First-principles data

| formula | system | method | remark | lower limit of log_10[R_uptake(Cu(111))/R_uptake(HfO₂)] at 150 °C | lower limit of log_10[R_uptake(Cu(111))/R_uptake(HfO₂)] at 250 °C | upper bound on log10 of the uptake-rate ratio, Cu(111) to HfO₂, at 150 °C | upper bound on log10 of the uptake-rate ratio, Cu(111) to HfO₂, at 250 °C |
|---|---|---|---|---|---|---|---|
| bare Cu(111) versus amorphous HfO2 with 6.7 OH per nm² | initial uptake of trichloro(cyclopentadienyl)hafnium after the inhibitor (dimethylamino)trimethylsilane (100 Pa; a full layer wherever it stays), precursor at 10 Pa | transition-state theory on optB88-vdW//r2SCAN+rVV10 (no better than guessing on published processes) | r2SCAN+rVV10 missed its lab check on sticking probabilities; first steps on ideal surfaces, not a film's selectivity; one patch of a glass that a learned potential made; the limits are for a further step that takes 1 s or no time; this approach missed its lab check on selectivity; uptake on HfO2 is rough | -4.3 | -5.8 | 4.6 | 4.6 |